Computed values

A surface W atom (bonded to 10 W, and to 2 O of the adsorbate; 0.1 Å above the adsorbate-free surface's top heavy atom) beside reacted O2 (split into 2 × O (on W)) on clean W(110) surface (adsorption density 0.88 nm⁻²) was studied in r²SCAN on r²SCAN+rVV10 geometries (remark: other products may be lower), where its Bader charge of W (ground state) equals 0.65 e and its Bader charge of W (with the core hole, counting its charge) equals 0.11 e.